Within transition-state theory on optB88-vdW//r2SCAN+rVV10, the reaction Ta(NMe2)5 → Ta(NMe2)4* + NMe2* (Ta(NMe2)5 = pentakis(dimethylamido)tantalum) at a full inhibitor layer of butanethiol (bound by BuSH → C4H9* + S* + ½ H2; 2.7 per nm²), less one molecule per cell, on clean W(110) (1.48 nm² surface unit cell, gas-phase pressure of 10 Pa) (remark: not checked against measurements; from a constrained structure, not a true saddle; the inhibitors move aside, over an unknown barrier; with estimated vibrations) is found to have a k_B T² d ln k/dT for the reaction from the adsorbed state at 250 °C of 1.11 eV, a log10(k/s⁻¹) from the adsorbed state at 250 °C of -1.1 and a log10 of the forward rate per site in s⁻¹ at 250 °C, ignoring the reverse reaction of -3.8.